{"formula": "Ti at the fcc Cu Σ27 (115) symmetric tilt boundary about [1-10]", "case": "solute concentration per unit boundary area: 1.0 nm⁻²", "xc": "RPBE", "remark": "the same calculation in r2SCAN missed its lab check; may depend on the cell's size", "minimum segregation energy over all sites, relative to the most stable bulk Cu site (negative if bound) [eV]": -0.31}